Simulation summary

With r²SCAN, we obtain for an O atom (bonded to 1 Ga and 3 Zn at 1.82 to 2.25 Å) in amorphous In-Ga-Zn oxide (In:Ga:Zn = 1:3:6) (defect-free, quenched sample 2) (remark: such values missed their lab check; a learned potential made the glass) a C_Q(¹⁷O) of 3.79 MHz and an asymmetry parameter of the nuclear quadrupole interaction of 0.15. With LC-ωPBE-D3(BJ)/SMD//B3LYP-D4 with no outer waters, we obtain for the aqueous conversion of [Cu(H2NSO3)(H2O)3] (roughly tetrahedral, singlet, ligand bound by 1 amide N) to [Cu(H2NSO3)(H2O)2] (T-shaped, singlet, ligand bound by 1 amide N) (balanced by liquid water; ligand, in any protonation state: sulfamate) (remark: not checked against measurements) a standard Gibbs energy change at 25 °C of -8.0 kJ mol⁻¹. With r²SCAN, we obtain for an O atom (bonded to 2 Ga at 1.79 to 1.81 Å) in amorphous InGaO_x (In/Ga = 1/5) (non-defective cell, melt-quench realization 1) (remark: such values missed their lab check; a learned potential made the glass) a C_Q(¹⁷O) of 5.25 MHz and an asymmetry parameter of the nuclear quadrupole interaction of 0.89. With scalar-relativistic r²SCAN, we obtain for the O + Co system (two neutral atoms in free space) (lowest-lying electronic state obtained) a HOMO level at 0.4 Å separation of -6.07 eV, a HOMO level at 0.45 Å separation of -5.15 eV, a HOMO level at 0.5 Å separation of -5.05 eV, a HOMO level at 0.6 Å separation of -4.97 eV, a HOMO level at 0.7 Å separation of -4.85 eV and a HOMO level at 0.8 Å separation of -4.72 eV. Calculations on a free-standing wire, 0.83 nm across and running along [110], of niobium metal (space group Im-3m, No. 229) (periodic cell containing 14 atoms) with RPBE on rescaled r²SCAN geometries (remark: functionals differ widely on its moments) yield a DOS at EF of 1.13 states/(eV atom). With HSE06, we obtain for substitutional Sn on an Ga site with added H near the amorphous Al2O3/amorphous InGaZnO4 interface (a-InGaZnO4 side of interface 1, d = 2.5 Å) (remark: one site in one model; shallow levels aren't counted; includes a wider rearrangement of the stack) a stable charge state q for any EF in the a-InGaZnO4 gap of 2 e. With harmonic transition-state theory on RPBE//rev-vdW-DF2, we obtain for the surface reaction CH3CH(CH3)NC(CH3)(O)NCH(CH3)CH3_ads → CH3CH(CH3)NC(CH3)O_ads + CH3CH(CH3)N_ads over Cu(111) a log10 of the forward rate coefficient in s⁻¹ at 200 °C of 10.4, a log10 of the forward rate coefficient in s⁻¹ at 300 °C of 10.8, a log10 of the forward rate coefficient in s⁻¹ at 400 °C of 11.2 and a log10 of the reverse rate constant in s⁻¹ at 300 °C, per site at unit coverages of -11.1. With harmonic transition-state theory on RPBE//rev-vdW-DF2, we obtain for the F-transfer step from adsorbed SiF3 to the Mo(321) surface, SiF3* → SiF2* + F* a log10 of the forward rate coefficient in s⁻¹ at 200 °C of 11.2, a log10 of the forward rate coefficient in s⁻¹ at 300 °C of 11.6, a log10 of the forward rate coefficient in s⁻¹ at 400 °C of 11.8 and a log10 of the reverse rate constant in s⁻¹ at 300 °C, per site at unit coverages of 4.7.